First-principles data

Formula	Space group	System	Method	Remark	Energy of formation [eV]
HfAs$_2$	Pnma, no. 62	neutral arsenic vacancy defect, As-rich chemical potential, lattice site 4c, frac. coords. [0.12, 0.25, 0.46]	r²SCAN	-	0.84
YbBi2	Cmcm	neutral Bi vacancy, site 4c at 0 0.74 0.25, Bi-rich	r2SCAN+rVV10	-	0.82
Ba$_4$Ir$_6$O$_{19}$	I23, no. 197	neutral barium vacancy defect, under barium-rich conditions	r²SCAN	-	8.61
cubic ScB$_{12}$	-	neutral scandium vacancy defect, under scandium-rich conditions	r²SCAN	-	5.12
Heusler Co2MnGa	Fm-3m	neutral Mn vacancy, Mn-rich	r²SCAN	ends as Co on Mn's site beside a vacancy of Co	1.09
delafossite YCuO$_2$	R-3m, no. 166	neutral oxygen vacancy defect, under oxygen-rich conditions	r²SCAN	-	5.58
PrSbTe	P4/nmm, no. 129	neutral tellurium vacancy defect, under tellurium-rich conditions	r2SCAN+rVV10	-	2.34
Ag$_6$GeO$_4$(SO$_4$)	I4$_1$/amd, no. 141	neutral sulfur vacancy defect, under sulfur-rich conditions	r²SCAN	-	8.53
BaAg	Pnma	neutral Ba vacancy, Ba-rich	r²SCAN	-	1.71
YPtSb	F-43m, no. 216	neutral platinum vacancy defect, under platinum-rich conditions	r²SCAN	-	1.64
NdNi₂Al₃	P6/mmm	neutral Al monovacancy, aluminum-rich environment	r²SCAN	-	2.48
Sr$_6$ZrO$_8$	Fm-3m, no. 225	neutral strontium vacancy defect, under strontium-rich conditions	r²SCAN	-	8.58
ordered Hf$_{0.5}$Zr$_{0.5}$O$_2$	P-4m2, no. 115	neutral hafnium vacancy defect, under hafnium-rich conditions	r²SCAN	-	15.14
Cs$_3$In$_2$Cl$_9$	R-3c, no. 167	neutral cesium vacancy defect, under cesium-rich conditions	r2SCAN+rVV10	-	6.55
TlScF$_4$	C2/c, no. 15	neutral thallium vacancy defect, under thallium-rich conditions	r²SCAN	-	3.62
Ba$_2$Ti$_{13}$O$_{22}$	P2$_1$, no. 4	neutral oxygen vacancy defect, Wyckoff 2a, (x, y, z) = (0.38, 0.16, 0.63), O-rich chemical potentials	r2SCAN+U	-	6.15
GeAs$_4$Te$_7$	P-3m1, no. 164	neutral germanium vacancy defect, under germanium-rich conditions	r2SCAN+rVV10	-	-0.12
CaPdF6	R-3	neutral F vacancy, F-rich	r²SCAN	-	2.88
SrPt$_2$ZnAl	I-4m2, no. 119	neutral platinum vacancy defect, under platinum-rich conditions	r²SCAN	-	2.35
Heusler Ni$_2$ZnGe	-	neutral nickel vacancy defect, under nickel-rich conditions	r²SCAN	-	-0.02
orthorhombic Sc$_2$W$_3$O$_{12}$	-	neutral tungsten vacancy defect, W-rich chemical potential, lattice site 4c, frac. coords. [0, 0.98, 0.25]	r²SCAN	-	13.02
Ni$_3$Sn$_4$	C2/m, no. 12	neutral tin vacancy defect, Wyckoff position 4i (0.17, 0, 0.81), Sn-rich limit	r²SCAN	-	1.68
Ca$_9$In$_3$O$_2$	C2/m, no. 12	neutral calcium vacancy defect, Wyckoff position 4i (0.33, 0, 0.32), Ca-rich limit	r²SCAN	-	1.14
orthorhombic BeSiN$_2$	-	neutral nitrogen vacancy defect, Wyckoff 4a, (x, y, z) = (0.08, 0.62, 0.37), N-rich chemical potentials	r²SCAN	-	6.34
ordered In$_{0.2}$Ga$_{0.8}$Sb	R3m, no. 160	neutral antimony vacancy defect, Wyckoff 3a, (x, y, z) = (0, 0, 0.65), Sb-rich chemical potentials	r2SCAN+rVV10	-	1.49
Nb$_2$AlC MAX phase	-	neutral niobium vacancy defect, under niobium-rich conditions	r²SCAN	-	3.99
Sc$_6$IrTe$_2$	P-62m, no. 189	neutral tellurium vacancy defect, under tellurium-rich conditions	r²SCAN	-	4.01
K(IF$_5$)$_2$(HF$_2$)	I4/mcm, no. 140	neutral potassium vacancy defect, under potassium-rich conditions	r²SCAN	-	7.33
Sr$_3$Ag$_2$Zn$_9$	Immm, no. 71	neutral strontium vacancy defect, Wyckoff 2a, (x, y, z) = (0, 0, 0), Sr-rich chemical potentials	r²SCAN	-	2.18
hexagonal ZnS	-	neutral sulfur vacancy defect, under sulfur-rich conditions	r²SCAN	-	4.07
Sr$_7$Zr(BO$_3$)$_6$	R-3, no. 148	neutral strontium vacancy defect, Wyckoff site 18f, x = 0.04, y = 0.46, z = 0.32, Sr-rich chemical potential	r²SCAN	-	10.03
Ba$_2$MoO$_5$	Pna2$_1$, no. 33	neutral barium vacancy defect, Wyckoff 4a, (x, y, z) = (0.02, 0.21, 0.0), Ba-rich chemical potentials	r²SCAN	-	8.08